Computed values

r²SCAN gives Cd2Ni3Si (R-3m) a mass per unit volume of 8.772 g/cc, a mean nearest-neighbour (NN) spacing of 2.464 angstrom, a lattice parameter a of 5.067 angstrom, a cell parameter along the c axis of 10.96 angstrom and an average nearest-neighbor distance at the 16-coordinate Cd site of 2.889 angstrom.
r2SCAN+D3(BJ) predicts that AuSH (P1̄) has a mass per unit volume of 6.714 g/cc, a mean nearest-neighbour (NN) spacing of 1.790 angstrom, a lattice parameter a of 3.492 angstrom, a lattice parameter b of 6.147 angstrom, a cell parameter along the c axis of 6.237 angstrom and an average nearest-neighbor distance at the 3-coordinate S site of 2.341 angstrom.
r²SCAN predicts that Cs₂WOCl₅ (I4mm) has a mass per unit volume of 3.965 g/cc, a mean nearest-neighbour (NN) spacing of 2.524 angstrom, a lattice parameter a of 7.149 angstrom, a cell parameter along the c axis of 10.54 angstrom and an average nearest-neighbor distance at the 12-coordinate Cs site of 3.641 angstrom.
r²SCAN gives SiSn₃O₈ (C2/m) a mass per unit volume of 6.482 g/cc, a mean nearest-neighbour (NN) spacing of 1.899 angstrom, a lattice parameter a of 9.118 angstrom, a lattice parameter b of 6.165 angstrom, a cell parameter along the c axis of 4.668 angstrom and an angle β between the conventional lattice vectors a and c of 90.08 degrees.
r²SCAN predicts that Be2Zn5S5Te2 (R3m) has a mass per unit volume of 4.383 g/cc, a mean nearest-neighbour (NN) spacing of 2.301 angstrom, a lattice parameter a of 3.865 angstrom, a cell parameter along the c axis of 66.82 angstrom and an average nearest-neighbor distance at the 4-coordinate Be site of 2.260 angstrom.
r²SCAN gives Cu₃SeS (R3) a mass per unit volume of 6.303 g/cc, a mean nearest-neighbour (NN) spacing of 2.358 angstrom, a mean separation ⟨d⟩ between sulfur and its 6 closest neighbors of 2.372 angstrom and a mean separation ⟨d⟩ between selenium and its 6 closest neighbors of 2.477 angstrom.
r²SCAN predicts that rubidium cesium iridium oxide (Rb₂CsIrO₆) (Fm3̄m) has a mass per unit volume of 4.802 g/cc, a mean nearest-neighbour (NN) spacing of 2.245 angstrom, a lattice parameter a of 9.356 angstrom and an average nearest-neighbor distance at the 6-coordinate Cs site of 2.830 angstrom.
r²SCAN predicts that rocksalt SrO (+2.4% biaxial strain in the (110) plane) has a mass per unit volume of 4.819 g/cc, a mean nearest-neighbour (NN) spacing of 2.598 angstrom, a shortest O nearest-neighbour distance of 2.598 angstrom, a distance from oxygen to the furthest atom in its first coordination sphere of 2.647 angstrom and a strain component in the direction normal to (110) of -1.402 %. As measured, unstrained SrO (rock-salt, Fm-3m) has a density of 5.1 g/cm³.
r²SCAN predicts that Ti2MoRu (P4/mmm) has a mass per unit volume of 8.081 g/cc, a mean nearest-neighbour (NN) spacing of 2.681 angstrom, a lattice parameter a of 3.091 angstrom, a cell parameter along the c axis of 6.296 angstrom and an average nearest-neighbor distance at the 14-coordinate Ru site of 2.857 angstrom.
r²SCAN gives nickel germanide (NiGe) (P2₁3) a mass per unit volume of 8.555 g/cc, a mean nearest-neighbour (NN) spacing of 2.424 angstrom, a lattice parameter a of 4.672 angstrom and an average nearest-neighbor distance at the 7-coordinate Ge site of 2.504 angstrom.
r²SCAN predicts that AlGa₃N₃As (Cm) has a mass per unit volume of 5.369 g/cc, a mean nearest-neighbour (NN) spacing of 2.011 angstrom, a lattice parameter a of 12.48 angstrom, a lattice parameter b of 3.358 angstrom, a cell parameter along the c axis of 5.829 angstrom and an angle β between the conventional lattice vectors a and c of 116.6 degrees.
HSE06 gives cesium potassium beryllium bromide (CsKBe₂Br₆) (Cm) a mass per unit volume of 3.224 g/cc, a mean nearest-neighbour (NN) spacing of 2.429 angstrom, a lattice parameter a of 14.92 angstrom, a lattice parameter b of 7.479 angstrom, a cell parameter along the c axis of 6.181 angstrom and an angle β between the conventional lattice vectors a and c of 90.04 degrees.
PBEsol gives the Ti-Cu-Al compound TiCuAl₂ (I4̄m2) a mass per unit volume of 4.720 g/cc, a mean nearest-neighbour (NN) spacing of 2.684 angstrom, a lattice parameter a of 3.796 angstrom, a cell parameter along the c axis of 8.074 angstrom and an average nearest-neighbor distance at the 12-coordinate Ti site of 2.742 angstrom.
r²SCAN predicts that tantalum molybdenum nitride (TaMo₂N) (C2/m) has a mass per unit volume of 11.88 g/cc, a mean nearest-neighbour (NN) spacing of 2.122 angstrom, a lattice parameter a of 8.900 angstrom, a lattice parameter b of 4.355 angstrom, a cell parameter along the c axis of 2.827 angstrom and an angle β between the conventional lattice vectors a and c of 99.37 degrees.
r²SCAN gives the Ti-Ag compound TiAg₃ (I4/mmm) a mass per unit volume of 9.054 g/cc, a mean nearest-neighbour (NN) spacing of 2.866 angstrom and a mean separation ⟨d⟩ between silver and its 12 closest neighbors of 2.889 angstrom.
r²SCAN gives barium tantalum nitride (BaTaN₃) (Cmcm) a mass per unit volume of 6.706 g/cc, a mean nearest-neighbour (NN) spacing of 1.886 angstrom, a lattice parameter a of 4.397 angstrom, a lattice parameter b of 13.50 angstrom, a cell parameter along the c axis of 6.011 angstrom and a mean separation ⟨d⟩ between tantalum and its 4 closest neighbors of 1.927 angstrom.
r²SCAN predicts that Li₂ZnSnSeTe₃ (Cm) has a mass per unit volume of 4.660 g/cc, a mean nearest-neighbour (NN) spacing of 2.577 angstrom, a lattice parameter a of 8.494 angstrom, a lattice parameter b of 8.666 angstrom, a cell parameter along the c axis of 7.654 angstrom and an angle β between the conventional lattice vectors a and c of 123.4 degrees.
r²SCAN predicts that In₃BN₃P (P3m1) has a mass per unit volume of 5.987 g/cc, a mean nearest-neighbour (NN) spacing of 1.989 angstrom, a lattice parameter a of 3.450 angstrom, a cell parameter along the c axis of 11.52 angstrom and a mean first-shell distance at the In site of 2.148 angstrom.
r²SCAN predicts that magnesium mercury telluride (Mg₃HgTe₄) (Pm) has a mass per unit volume of 4.754 g/cc, a mean nearest-neighbour (NN) spacing of 2.803 angstrom, a lattice parameter a of 7.504 angstrom, a lattice parameter b of 4.600 angstrom, a cell parameter along the c axis of 7.932 angstrom and an angle β between the conventional lattice vectors a and c of 90.02 degrees.
r²SCAN predicts that the Zr-Nb compound Zr₆Nb (R3̄) has a mass per unit volume of 6.793 g/cc, a mean nearest-neighbour (NN) spacing of 2.892 angstrom, a lattice parameter a of 13.19 angstrom, a cell parameter along the c axis of 3.118 angstrom and an average nearest-neighbor distance at the 8-coordinate Zr site of 3.107 angstrom.
r²SCAN predicts that Ag2Ni3Zn (P4/mmm) has a mass per unit volume of 9.729 g/cc, a mean nearest-neighbour (NN) spacing of 2.554 angstrom, a lattice parameter a of 2.755 angstrom, a cell parameter along the c axis of 10.28 angstrom and a mean first-shell distance at the Ni site of 2.666 angstrom.
r²SCAN gives the Zr-Pt-In compound ZrPtIn₅ (P4/mmm) a mass per unit volume of 9.198 g/cc, a mean nearest-neighbour (NN) spacing of 2.872 angstrom, a lattice parameter a of 4.627 angstrom, a cell parameter along the c axis of 7.254 angstrom and an average nearest-neighbor distance at the 8-coordinate Pt site of 2.770 angstrom.
r²SCAN predicts that the Ag-Ca-Bi compound Ag₄CaBi₂ (R3̄m) has a mass per unit volume of 9.019 g/cc, a mean nearest-neighbour (NN) spacing of 2.963 angstrom, a lattice parameter a of 4.803 angstrom, a cell parameter along the c axis of 24.60 angstrom and an average nearest-neighbor distance at the 10-coordinate Bi site of 3.137 angstrom.
HSE06 predicts that B₂Al₂NAs₃ (C2) has a mass per unit volume of 4.450 g/cc, a mean nearest-neighbour (NN) spacing of 1.881 angstrom, a lattice parameter a of 10.41 angstrom, a lattice parameter b of 5.021 angstrom, a cell parameter along the c axis of 5.015 angstrom and an angle β between the conventional lattice vectors a and c of 116.5 degrees.